## Ti8Pd2CoCu (C2/m)
r2SCAN results
electronic density of states near the Fermi level (within about 0.4 eV): 0.762 states/eV per atom
enthalpy of mixing ΔH_mix from the Cmmm end members Ti₄PdCu and Ti₄PdCo: 6.703 meV/atom

## Zr2Ta2Se7S (Pm), close pair
vdW-DF3-opt1 results
electronic density of states near the Fermi level (within about 0.4 eV): 0.396 states/eV per atom

## Ag₉Cu (C2/m, #12), (110) surface, 11.2 Å film
r2SCAN results
computed band-gap energy: 0.00 eV

## Ca₃SiO (Imma, #74)
mBJ results
m_h* (harmonic average over directions): 0.152 m_e

## Sn₄Ge₆S₂Te₇Se (Pm, #6)
r2SCAN results
threshold energy for strong absorption (10 per micrometer): 0.857 eV
reflectance at 589 nm: 71.26 %
index of refraction n for 589 nm light: 4.722
extinction coefficient k at 589 nm: 5.743
index of refraction n for 193 nm light: 1.249
extinction coefficient k at 193 nm: 1.903

## BeLa3AlS7 (P63), P substituting for S (site 1 of 3), 1 in 28
PBEsol results
substitution energy: 3.28 eV

## Ta₂NbW₃Al₂ (C2, #5)
SCAN results
remark: doubtful: it includes the strain energy of another functional's geometry
formation energy per atom: -0.12 eV per atom

## Mg2Ir2Si (P4/mbm), (100) surface, 12.2 Å film
r2SCAN results
computed band-gap energy: 0.00 eV